Relaxed structures from a DFT study of interstitial O near the interface of Al2SiO5 on GaN(0001)

They can include metastable forms and reference structures, such as a clean host or a free molecule. Learned potentials proposed many of the starting structures, and made any amorphous part.

A periodic cell (Al30Ga75H4N75O77Si15, charge +1, net moment 1 μB), relaxed in r2SCAN:
276
Lattice="11.4785 0 0 -0.4415 11.47 0 0.5053 -0.5656 23.5528" pbc="T T T"
N 3.594 0.905 0.025
N 2.696 3.914 0.001
N 10.33 7.814 0.05
N 7.243 8.599 0.037
N 0.449 1.677 0.051
N 8.076 5.543 0.071
N 0.974 10.208 0.053
N 9.377 10.86 0.083
O 2.019 7.663 0.248
Ga 8.446 0.713 0.511
Ga 5.38 1.496 0.505
Ga 7.547 3.726 0.549
Ga 10.631 2.98 0.631
Ga 4.487 4.519 0.573
Ga 1.332 5.067 0.612
Ga 9.883 5.973 0.606
Ga 6.728 6.814 0.625
Ga 5.903 9.887 0.57
Ga 2.827 10.556 0.608
Ga 2.246 2.158 0.665
Ga 3.927 7.652 0.731
Ga 8.933 9.064 0.714
Ga -0.359 11.431 0.738
Ga 0.419 8.565 0.822
N 8.476 0.689 2.488
N 5.398 1.449 2.482
N 7.594 3.743 2.513
N 4.504 4.51 2.543
N 1.426 5.304 2.529
N 5.863 9.894 2.537
N 2.291 2.202 2.593
N 10.685 2.99 2.579
N 9.833 6.044 2.562
N 6.733 6.811 2.582
N 3.674 7.588 2.628
N 8.954 9.098 2.631
N 2.76 10.621 2.569
N -0.347 11.393 2.649
N 0.537 8.374 2.682
Ga 6.723 0.2 3.189
Ga 3.645 0.94 3.203
Ga 8.908 2.473 3.181
Ga 5.83 3.233 3.165
Ga 2.753 4.003 3.197
Ga 11.139 4.772 3.22
Ga 8.053 5.522 3.188
Ga 4.979 6.272 3.225
Ga 1.893 7.073 3.211
Ga 7.162 8.597 3.217
Ga 4.104 9.386 3.24
Ga 9.35 10.899 3.24
Ga 0.526 1.72 3.254
Ga 10.249 7.811 3.28
Ga 1.012 10.161 3.299
N 6.726 0.191 5.142
N 8.929 2.471 5.132
N 5.836 3.238 5.12
N 2.746 4 5.146
N 8.056 5.529 5.141
N 3.634 0.943 5.157
N 0.542 1.706 5.195
N 11.152 4.768 5.156
N 4.961 6.29 5.16
N 1.876 7.069 5.16
N 10.266 7.832 5.206
N 7.163 8.6 5.164
N 4.081 9.371 5.178
N 0.997 10.14 5.222
N 9.369 10.894 5.179
Ga 8.489 0.699 5.806
Ga 5.397 1.464 5.787
Ga 2.313 2.22 5.819
Ga 10.691 2.987 5.795
Ga 7.601 3.742 5.773
Ga 4.514 4.51 5.788
Ga 1.438 5.283 5.8
Ga 9.822 6.036 5.795
Ga 6.724 6.806 5.788
Ga 3.649 7.575 5.804
Ga 0.564 8.347 5.836
Ga 8.927 9.108 5.819
Ga 5.844 9.877 5.814
Ga 11.572 -0.074 5.851
Ga 2.765 10.639 5.852
N 5.388 1.469 7.729
N 10.702 2.985 7.74
N 7.606 3.739 7.722
N 4.507 4.516 7.732
N 1.442 5.283 7.742
N 9.837 6.042 7.729
N 6.714 6.804 7.73
N 3.651 7.571 7.745
N 11.57 -0.086 7.807
N 8.504 0.695 7.75
N 2.31 2.213 7.782
N 0.576 8.364 7.785
N 8.936 9.101 7.763
N 5.836 9.875 7.759
N 2.756 10.626 7.803
Ga 8.058 5.538 8.321
Ga 6.723 0.205 8.355
Ga 3.648 0.935 8.421
Ga 0.528 1.706 8.404
Ga 8.942 2.482 8.382
Ga 5.829 3.254 8.37
Ga 2.756 4.013 8.4
Ga 11.159 4.766 8.367
Ga 4.951 6.288 8.406
Ga 1.897 7.065 8.398
Ga 10.282 7.829 8.373
Ga 7.163 8.585 8.381
Ga 4.077 9.334 8.441
Ga 9.354 10.874 8.441
Ga 0.996 10.146 8.482
N 8.08 5.553 10.243
N 6.718 0.232 10.274
N 8.955 2.495 10.339
N 5.822 3.271 10.313
N 11.173 4.761 10.313
N 1.905 7.06 10.327
N 10.314 7.818 10.307
N 7.152 8.572 10.315
N 3.647 0.926 10.384
N 0.509 1.7 10.364
N 2.746 4.013 10.364
N 4.945 6.267 10.361
N 4.075 9.306 10.392
N 9.317 10.859 10.416
N 0.987 10.179 10.491
Ga 5.412 1.472 10.941
Ga 2.294 2.212 10.889
Ga 7.605 3.8 10.859
Ga 9.837 6.045 10.862
Ga 6.724 6.782 10.9
Ga 0.589 8.33 10.944
Ga 5.852 9.888 10.904
Ga 8.448 0.717 10.968
Ga 10.704 3.012 10.984
Ga 4.508 4.515 11.043
Ga 1.438 5.308 10.963
Ga 8.918 9.02 11.019
Ga 11.495 -0.058 11.056
Ga 3.647 7.528 11.12
Ga 2.822 10.604 11.12
H 9.033 8.646 12.496
O 6.03 10.348 12.612
O 7.583 3.832 12.707
O 9.794 5.675 12.705
O 6.842 6.405 12.684
O 0.982 8.21 12.747
O 8.365 1.085 12.834
O 5.469 1.816 12.801
O 2.25 2.085 12.751
O 11.104 0.376 12.91
O 11.112 3.163 12.885
O 4.173 4.167 12.907
O 1.186 5.468 12.859
O 3.584 7.08 12.899
O 3.321 10.51 12.888
Al 7.128 2.259 13.406
Al 0.627 1.786 13.516
Al 11.144 4.838 13.49
Al 8.196 5.429 13.515
Al 3.881 2.248 13.592
Al 2.164 6.658 13.788
Al 9.524 0.187 13.887
O 8.163 10.096 14.02
Si 6.475 10.082 14.098
Si 0.576 8.843 14.178
Al 6.362 7.053 14.286
Si 4.293 4.775 14.437
Si 2.886 10.831 14.389
O 10.517 8.886 14.485
O 1.354 10.226 14.452
O 8.14 7.037 14.616
O 5.956 8.66 14.637
O 3.48 0.932 14.691
Al 8.855 8.631 14.844
O 8.756 4.485 14.899
O 5.564 5.614 14.855
O 7.155 2.4 15.076
O 4.128 3.257 15.12
O 2.941 5.486 15.081
O 1.184 7.56 15.068
O 6.507 -0.271 15.158
O 0.803 1.757 15.186
O 11.186 5.271 15.259
O 9.749 0.761 15.468
O 3.575 10.299 15.842
Si 9.767 4.779 16.046
Al 0.094 6.785 16.394
O 8.634 9.199 16.43
Al 5.645 -0.399 16.643
Al 1.087 0.92 16.605
Si 6.716 2.439 16.565
Al 3.736 2.346 16.686
O 5.362 1.502 16.829
O 10.086 3.43 16.938
Al 2.727 4.993 16.925
O 0.76 10.662 16.887
Al 9.498 1.314 17.027
O 1.661 3.546 17.024
O 9.707 6.146 16.965
O 6.616 3.887 17.216
O 2.723 1.027 17.317
O 1.47 6.204 17.352
O 11.183 8.191 17.361
Al 2.671 10.689 17.381
O 7.792 1.595 17.528
O 3.925 6.629 17.618
O 3.991 3.861 17.693
O 6.721 6.795 17.711
O 6.536 10.113 17.748
Al 11.656 3.271 17.805
Si 8.148 9.683 17.832
O 11.287 1.411 17.92
Si 0.402 9.467 17.941
O 2.044 9.104 18.136
O 9.372 -0.296 18.224
Al 8.432 6.75 18.209
O 4.227 10.821 18.211
Al 2.446 7.378 18.282
Si 5.324 6.908 18.483
Al 5.535 4.075 18.561
O 8.442 8.444 18.849
Al 5.442 10.056 19.211
O 11.252 10.186 19.212
Al 10.744 0.13 19.261
O 11.282 4.062 19.332
O 8.785 5.317 19.267
O 4.966 8.299 19.267
Al 7.497 1.705 19.369
O 9.113 2.527 19.469
O 5.363 5.587 19.517
O 6.168 2.81 19.619
Si 9.66 4.078 19.705
O 7.09 0.047 19.942
O 2.06 6.999 19.881
O 10.638 0.875 20.914
O 2.359 4.614 20.989
O 5.343 10.015 21.084
Si 2.447 6.221 21.183
O 1.726 -0.387 21.294
O 7.603 1.923 21.345
O 1.367 2.519 21.272
O 9.983 3.807 21.335
O 0.249 5.968 21.346
O 9.393 7.286 21.325
O 4.585 2.492 21.395
Al 0.381 4.162 21.379
O 6.338 7.485 21.352
O 2.928 9.026 21.398
O 8.034 9.848 21.352
Al 9.373 2.107 21.542
Si 6.194 2.891 21.501
O 6.627 4.443 21.498
Al 5.653 5.866 21.468
O 4.015 6.65 21.477
Al 4.603 8.429 21.542
O 0.263 8.605 21.456
Si 6.748 10.798 21.472
Al 3.025 3.136 21.695
Al 7.927 8.128 21.681
Al 0.789 0.957 21.756
Si 10.899 7.273 21.828
Si 1.517 9.585 21.823
H 4.062 0.342 22.557
H 8.56 4.982 22.604
H 9.886 10.229 22.616
N 2.148 6.081 22.989
N 7.18 -0.334 23.252
N 9.422 1.906 23.432
N 6.287 2.692 23.419
N 11.625 4.108 23.429
N 5.478 5.726 23.53
N 4.69 8.783 23.508

A periodic cell (Al30Ga75H4N75O77Si15, charge +1, net moment 1 μB), relaxed in r2SCAN:
276
Lattice="11.4785 0 0 -0.4415 11.47 0 0.5053 -0.5656 23.5528" pbc="T T T"
N 3.589 0.921 0.048
N 10.324 7.827 0.039
N 0.469 1.666 0.06
N 2.703 3.97 0.07
N 8.069 5.554 0.07
N 0.924 10.146 0.057
N 9.36 10.876 0.068
Ga 8.484 0.77 0.495
Ga 5.399 1.487 0.506
Ga 7.573 3.737 0.548
O 3.607 9.202 0.46
Ga 6.126 9.93 0.536
Ga 10.683 3.01 0.644
Ga 4.524 4.492 0.587
Ga 1.379 5.252 0.634
Ga 9.875 5.995 0.597
Ga 6.709 6.838 0.626
Ga 3.517 7.278 0.639
Ga 2.232 2.225 0.698
Ga 0.598 8.315 0.671
Ga 8.999 9.06 0.709
Ga -0.39 11.401 0.729
Ga 2.554 10.75 0.788
N 8.461 0.69 2.474
N 5.385 1.438 2.483
N 7.594 3.739 2.513
N 5.846 9.879 2.466
N 2.284 2.198 2.618
N 10.683 2.977 2.589
N 4.507 4.489 2.553
N 1.414 5.284 2.582
N 9.824 6.036 2.556
N 6.718 6.809 2.577
N 3.598 7.506 2.578
N 0.562 8.33 2.601
N 8.949 9.096 2.625
N -0.364 11.382 2.643
N 2.706 10.652 2.664
Ga 4.068 9.327 3.137
Ga 6.706 0.186 3.172
Ga 8.905 2.468 3.182
Ga 5.835 3.223 3.171
Ga 2.745 4 3.212
Ga 11.129 4.76 3.225
Ga 8.046 5.523 3.183
Ga 4.959 6.265 3.206
Ga 10.266 7.806 3.24
Ga 7.157 8.588 3.202
Ga 9.334 10.896 3.234
Ga 3.64 0.961 3.256
Ga 0.518 1.703 3.265
Ga 1.855 7.042 3.276
Ga 0.95 10.108 3.301
N 6.712 0.176 5.125
N 8.918 2.459 5.133
N 5.831 3.227 5.125
N 8.046 5.522 5.137
N 4.947 6.282 5.147
N 7.151 8.593 5.147
N 4.067 9.346 5.112
N 3.627 0.939 5.189
N 0.532 1.693 5.205
N 2.738 3.988 5.163
N 11.137 4.756 5.165
N 1.856 7.057 5.203
N 10.261 7.824 5.181
N 0.969 10.115 5.224
N 9.356 10.887 5.173
Ga 8.475 0.686 5.801
Ga 5.394 1.455 5.795
Ga 2.3 2.212 5.837
Ga 10.679 2.975 5.801
Ga 7.594 3.736 5.773
Ga 4.507 4.502 5.789
Ga 1.424 5.263 5.817
Ga 9.812 6.033 5.789
Ga 6.71 6.797 5.775
Ga 3.641 7.566 5.799
Ga 8.918 9.096 5.803
Ga 5.819 9.86 5.788
Ga 2.753 10.612 5.824
Ga 11.558 -0.087 5.856
Ga 0.542 8.333 5.858
N 8.491 0.683 7.746
N 5.38 1.46 7.734
N 10.69 2.975 7.745
N 7.597 3.731 7.723
N 4.498 4.506 7.734
N 9.827 6.036 7.727
N 6.702 6.794 7.719
N 3.64 7.561 7.741
N 5.819 9.864 7.737
N 11.558 -0.097 7.811
N 2.297 2.202 7.795
N 1.43 5.269 7.756
N 0.561 8.352 7.8
N 8.926 9.09 7.752
N 2.744 10.61 7.786
Ga 6.711 0.191 8.35
Ga 8.048 5.531 8.318
Ga 3.637 0.918 8.416
Ga 0.515 1.696 8.411
Ga 8.929 2.47 8.383
Ga 5.82 3.246 8.373
Ga 2.749 4.002 8.408
Ga 11.146 4.756 8.373
Ga 4.941 6.279 8.404
Ga 1.888 7.053 8.403
Ga 10.267 7.82 8.382
Ga 7.149 8.576 8.363
Ga 4.064 9.323 8.432
Ga 9.34 10.862 8.438
Ga 0.986 10.135 8.484
N 8.07 5.545 10.241
N 6.705 0.221 10.269
N 8.943 2.486 10.341
N 5.811 3.262 10.315
N 11.163 4.751 10.32
N 1.896 7.05 10.334
N 10.304 7.811 10.318
N 7.14 8.563 10.298
N 3.635 0.912 10.382
N 0.497 1.69 10.37
N 2.738 4.002 10.372
N 4.936 6.257 10.36
N 4.064 9.295 10.382
N 9.303 10.85 10.416
N 0.976 10.166 10.497
Ga 5.399 1.462 10.94
Ga 2.284 2.201 10.892
Ga 7.595 3.792 10.859
Ga 9.826 6.036 10.867
Ga 6.714 6.776 10.894
Ga 5.84 9.876 10.89
Ga 8.433 0.708 10.966
Ga 10.692 3.003 10.989
Ga 4.499 4.507 11.049
Ga 1.43 5.296 10.97
Ga 0.583 8.317 10.957
Ga 8.9 9.011 11.018
Ga 11.482 -0.069 11.057
Ga 3.64 7.519 11.121
Ga 2.813 10.591 11.118
H 8.989 8.632 12.495
O 6.025 10.321 12.599
O 7.571 3.83 12.707
O 9.788 5.674 12.711
O 6.831 6.407 12.681
O 8.344 1.08 12.833
O 5.453 1.814 12.8
O 2.235 2.087 12.754
O 0.986 8.181 12.768
O 11.089 0.371 12.907
O 11.099 3.158 12.893
O 4.162 4.165 12.916
O 1.183 5.458 12.869
O 3.58 7.075 12.902
O 3.314 10.463 12.884
Al 7.11 2.258 13.409
Al 0.615 1.778 13.519
Al 11.139 4.834 13.496
Al 8.184 5.428 13.513
Al 3.868 2.249 13.601
Al 2.15 6.67 13.789
Al 9.508 0.184 13.881
O 8.146 10.094 14.026
Si 6.459 10.079 14.091
Si 0.563 8.833 14.19
Al 6.347 7.053 14.284
Si 4.279 4.776 14.445
O 1.337 10.224 14.442
Si 2.874 10.814 14.376
O 10.502 8.888 14.464
O 8.125 7.033 14.617
O 5.948 8.661 14.649
O 3.468 0.912 14.665
Al 8.844 8.626 14.838
O 8.755 4.483 14.89
O 5.559 5.609 14.856
O 6.478 -0.254 15.125
O 7.126 2.417 15.078
O 4.096 3.261 15.133
O 2.945 5.516 15.098
O 1.164 7.557 15.098
O 0.79 1.73 15.192
O 11.197 5.258 15.271
O 9.732 0.765 15.457
O 3.56 10.287 15.834
Si 9.766 4.771 16.037
Al 0.098 6.771 16.437
O 8.669 9.191 16.429
Al 5.611 -0.356 16.605
Al 1.077 0.846 16.582
Si 6.691 2.458 16.57
Al 3.649 2.395 16.726
O 5.327 1.532 16.832
O 10.107 3.392 16.883
Al 2.766 5.037 16.945
O 0.765 10.595 16.884
Al 9.509 1.383 16.997
O 1.756 3.518 16.966
O 9.703 6.135 16.959
O 6.614 3.906 17.227
O 2.705 0.99 17.309
O 1.462 6.181 17.422
O 11.181 8.156 17.436
Al 2.668 10.652 17.385
O 7.799 1.633 17.523
Al 11.715 3.262 17.723
O 4.001 3.888 17.733
O 3.899 6.641 17.669
O 6.715 6.819 17.731
O 6.56 10.133 17.714
Si 8.175 9.707 17.818
O 11.316 1.411 17.89
Si 0.405 9.444 17.986
O 9.394 -0.276 18.207
Al 8.44 6.762 18.22
O 2.045 9.079 18.197
O 4.237 10.819 18.188
Al 2.409 7.337 18.418
Si 5.32 6.892 18.503
Al 5.547 4.073 18.584
O 8.445 8.467 18.845
Al 10.76 0.163 19.244
O 11.334 4.118 19.199
Al 5.497 10.114 19.16
O 11.267 10.216 19.231
O 8.823 5.329 19.266
O 4.956 8.311 19.294
Al 7.555 1.756 19.366
O 9.173 2.566 19.467
O 5.366 5.579 19.529
O 6.189 2.81 19.636
Si 9.76 4.117 19.667
O 7.181 0.089 19.919
O 2.136 7.013 20.046
O 10.69 0.907 20.904
O 5.405 10.047 20.995
O 9.474 7.285 21.245
O 6.449 7.423 21.217
Al 4.67 8.381 21.221
O 1.796 -0.364 21.319
O 7.664 1.968 21.342
O 1.425 2.556 21.299
O 10.116 3.847 21.298
O 2.37 4.704 21.254
O 8.074 9.839 21.345
O 4.613 2.54 21.427
O 0.308 8.639 21.439
Si 6.807 10.814 21.431
Al 9.44 2.161 21.521
Si 6.234 2.903 21.507
Al 0.478 4.216 21.52
O 6.675 4.45 21.508
Al 5.683 5.859 21.486
O 0.384 6.031 21.456
Si 2.421 6.33 21.472
O 4.069 6.669 21.509
O 3.014 9.069 21.464
Al 7.997 8.103 21.614
Al 0.839 0.981 21.752
Al 3.064 3.183 21.771
Si 10.942 7.312 21.837
Si 1.571 9.6 21.83
H 4.016 0.302 22.583
H 8.536 4.997 22.602
H 9.872 10.24 22.601
N 5.117 8.768 23.091
N 7.231 -0.291 23.217
N 9.476 1.956 23.42
N 6.317 2.678 23.422
N 2.288 6.463 23.369
N 11.682 4.157 23.482
N 5.481 5.724 23.533
N 7.84 8.002 23.54

A periodic cell (Al30Ga75H4N75O77Si15, charge +1, net moment 1 μB), relaxed in r2SCAN:
276
Lattice="11.4785 0 0 -0.4415 11.47 0 0.5053 -0.5656 23.5528" pbc="T T T"
N 3.588 0.921 0.025
N 7.245 8.61 0.018
N 1.012 10.113 0.017
N 0.462 1.683 0.083
N 2.692 3.971 0.062
N 8.07 5.55 0.076
N 10.29 7.835 0.051
N 9.397 10.873 0.077
Ga 8.466 0.73 0.517
Ga 5.394 1.483 0.513
Ga 3.648 7.523 0.53
Ga 5.853 9.836 0.548
Ga 7.561 3.731 0.557
Ga 4.506 4.507 0.585
Ga 1.408 5.282 0.628
Ga 9.87 5.99 0.617
Ga 6.702 6.827 0.617
Ga 2.847 10.556 0.592
Ga 2.248 2.204 0.692
Ga 10.671 3.025 0.664
Ga 0.587 8.298 0.665
Ga 8.938 9.081 0.722
Ga -0.336 11.401 0.739
N 8.478 0.684 2.487
N 5.4 1.437 2.482
N 7.597 3.736 2.517
N 4.51 4.494 2.547
N 3.62 7.557 2.515
N 5.845 9.873 2.508
N 2.763 10.609 2.535
N 2.297 2.19 2.609
N 10.688 2.982 2.599
N 1.427 5.291 2.572
N 9.828 6.035 2.565
N 6.724 6.808 2.569
N 0.568 8.326 2.58
N 8.952 9.095 2.63
N -0.335 11.372 2.637
Ga 6.719 0.178 3.172
Ga 3.647 0.92 3.199
Ga 8.909 2.467 3.186
Ga 5.833 3.224 3.169
Ga 2.753 3.995 3.202
Ga 11.145 4.767 3.226
Ga 8.045 5.522 3.184
Ga 4.951 6.283 3.172
Ga 1.892 7.054 3.234
Ga 10.275 7.81 3.236
Ga 7.158 8.588 3.203
Ga 4.086 9.331 3.179
Ga 1.012 10.107 3.241
Ga 9.354 10.891 3.233
Ga 0.533 1.704 3.256
N 6.725 0.175 5.127
N 8.926 2.459 5.135
N 5.836 3.226 5.122
N 8.051 5.521 5.137
N 4.95 6.286 5.125
N 4.076 9.345 5.135
N 3.634 0.924 5.15
N 0.542 1.691 5.194
N 2.746 3.985 5.153
N 11.148 4.756 5.163
N 1.875 7.057 5.172
N 10.274 7.824 5.175
N 7.161 8.589 5.15
N 0.995 10.114 5.179
N 9.371 10.885 5.17
Ga 11.579 -0.096 5.834
Ga 8.487 0.684 5.798
Ga 5.396 1.449 5.778
Ga 2.315 2.204 5.815
Ga 10.69 2.973 5.795
Ga 7.6 3.733 5.772
Ga 4.514 4.506 5.776
Ga 1.436 5.267 5.802
Ga 9.82 6.032 5.783
Ga 6.712 6.795 5.77
Ga 3.648 7.561 5.799
Ga 0.562 8.335 5.831
Ga 8.929 9.093 5.799
Ga 5.835 9.86 5.791
Ga 2.761 10.612 5.823
N 8.501 0.681 7.743
N 5.386 1.457 7.722
N 10.7 2.972 7.74
N 7.604 3.728 7.721
N 4.506 4.507 7.725
N 1.439 5.27 7.745
N 9.834 6.033 7.722
N 6.707 6.791 7.716
N 3.648 7.556 7.74
N 8.935 9.087 7.748
N 5.83 9.862 7.74
N 11.571 -0.103 7.794
N 2.308 2.199 7.779
N 0.573 8.35 7.78
N 2.752 10.608 7.783
Ga 6.719 0.191 8.345
Ga 8.055 5.529 8.314
Ga 3.645 0.918 8.408
Ga 0.526 1.691 8.397
Ga 8.938 2.468 8.378
Ga 5.824 3.243 8.365
Ga 2.756 4 8.396
Ga 11.155 4.755 8.365
Ga 4.948 6.276 8.405
Ga 1.894 7.051 8.399
Ga 10.278 7.818 8.369
Ga 7.16 8.573 8.363
Ga 4.074 9.319 8.426
Ga 9.352 10.86 8.428
Ga 0.993 10.13 8.474
N 8.077 5.543 10.239
N 6.713 0.22 10.267
N 8.95 2.483 10.338
N 5.816 3.26 10.311
N 11.17 4.749 10.314
N 1.901 7.047 10.332
N 10.312 7.806 10.305
N 7.15 8.56 10.3
N 3.642 0.911 10.374
N 0.504 1.686 10.36
N 2.744 4 10.365
N 4.942 6.254 10.363
N 4.074 9.29 10.377
N 9.313 10.849 10.407
N 0.981 10.161 10.489
Ga 5.407 1.46 10.936
Ga 2.29 2.199 10.882
Ga 7.601 3.789 10.855
Ga 9.834 6.034 10.861
Ga 6.721 6.772 10.894
Ga 5.848 9.874 10.889
Ga 8.442 0.705 10.963
Ga 10.7 3 10.982
Ga 4.503 4.503 11.049
Ga 1.435 5.292 10.97
Ga 0.586 8.313 10.953
Ga 8.913 9.01 11.011
Ga 11.49 -0.071 11.05
Ga 3.644 7.516 11.122
Ga 2.818 10.588 11.099
H 9.028 8.645 12.49
O 6.034 10.323 12.6
O 2.239 2.085 12.745
O 7.578 3.826 12.705
O 9.796 5.675 12.709
O 6.84 6.402 12.683
O 8.355 1.073 12.835
O 5.462 1.813 12.799
O 0.96 8.164 12.768
O 11.098 0.367 12.906
O 11.1 3.155 12.888
O 4.159 4.164 12.923
O 1.188 5.444 12.876
O 3.575 7.07 12.905
O 3.315 10.453 12.862
Al 7.121 2.254 13.407
Al 0.621 1.779 13.512
Al 11.138 4.829 13.502
Al 8.194 5.425 13.51
Al 3.87 2.243 13.593
Al 2.152 6.656 13.796
Al 9.519 0.175 13.882
O 8.164 10.079 14.022
Si 6.477 10.069 14.087
Si 0.56 8.818 14.194
Al 6.351 7.043 14.284
O 1.336 10.211 14.426
Si 2.874 10.802 14.353
Si 4.275 4.768 14.457
O 10.505 8.863 14.51
O 3.47 0.899 14.647
O 8.126 7.024 14.628
O 5.956 8.653 14.641
O 8.771 4.475 14.884
O 5.555 5.605 14.862
Al 8.841 8.618 14.867
O 6.515 -0.27 15.137
O 7.146 2.411 15.08
O 4.099 3.247 15.134
O 2.941 5.502 15.123
O 1.178 7.547 15.103
O 0.794 1.75 15.186
O 11.195 5.26 15.284
O 9.748 0.743 15.466
O 3.566 10.265 15.797
Si 9.763 4.767 16.047
Al 0.099 6.768 16.437
O 8.621 9.197 16.449
Al 5.643 -0.399 16.608
Al 1.078 0.878 16.584
Si 6.705 2.442 16.57
Al 3.699 2.367 16.718
O 5.346 1.512 16.824
O 10.087 3.392 16.907
O 0.763 10.616 16.865
Al 9.503 1.351 17.006
O 1.705 3.534 17.017
Al 2.738 5.017 16.972
O 9.687 6.125 16.975
O 6.619 3.886 17.237
O 2.713 0.994 17.292
Al 2.666 10.647 17.331
O 11.157 8.167 17.403
O 7.796 1.603 17.528
O 1.444 6.183 17.469
O 4 3.871 17.729
Al 11.675 3.263 17.772
O 3.877 6.627 17.751
O 6.687 6.797 17.77
O 6.527 10.1 17.774
O 11.295 1.402 17.907
Si 0.393 9.45 17.947
Si 8.138 9.687 17.854
O 2.029 9.059 18.147
O 4.236 10.803 18.129
O 9.364 -0.291 18.248
Al 8.419 6.747 18.231
Al 2.388 7.333 18.468
Al 5.547 4.056 18.593
Si 5.306 6.886 18.567
O 8.438 8.442 18.867
Al 5.403 10.086 19.231
O 11.267 10.207 19.209
Al 10.746 0.147 19.262
O 11.291 4.1 19.26
O 8.791 5.326 19.285
Al 7.517 1.702 19.369
O 4.972 8.285 19.385
O 9.111 2.563 19.496
O 6.17 2.778 19.639
O 5.366 5.551 19.575
Si 9.703 4.105 19.701
O 7.062 0.052 19.947
O 2.112 7.148 20.144
O 3.163 10.192 20.195
O 10.633 0.925 20.906
O 5.454 9.964 21.131
O 2.371 4.725 21.216
O 2.938 9.345 21.209
O 1.575 -0.34 21.344
O 1.39 2.586 21.3
O 10.056 3.84 21.333
O 9.406 7.255 21.282
O 6.438 7.406 21.332
O 8.109 9.875 21.346
O 7.624 1.886 21.36
O 4.587 2.545 21.422
O 0.326 6.017 21.439
O 0.214 8.616 21.419
Al 9.385 2.153 21.54
Si 6.217 2.873 21.52
Al 0.43 4.22 21.51
O 6.708 4.407 21.495
Al 5.69 5.802 21.508
Si 2.435 6.328 21.499
O 4.073 6.699 21.503
Al 4.838 8.338 21.475
Si 6.814 10.819 21.484
Al 7.982 8.143 21.67
Al 0.737 1.061 21.799
Al 3.042 3.198 21.773
Si 10.875 7.266 21.859
Si 1.328 9.664 21.867
H 4.068 0.398 22.557
H 8.55 4.987 22.609
H 9.875 10.246 22.61
N 7.199 -0.348 23.264
N 2.323 6.516 23.346
N 9.461 1.935 23.434
N 6.304 2.674 23.423
N 4.621 8.722 23.427
N 11.691 4.174 23.484
N 5.481 5.701 23.51
